According to r²SCAN+U, K4MnMo3O12 (P-1) has a shear modulus of 13.1 GPa, a Young's modulus of 33.8 GPa, a Poisson ratio of 0.29, a density of 3.24 g/cm³, a hydrostatic bulk modulus of 25.3 GPa and a universal anisotropy index of 1.3.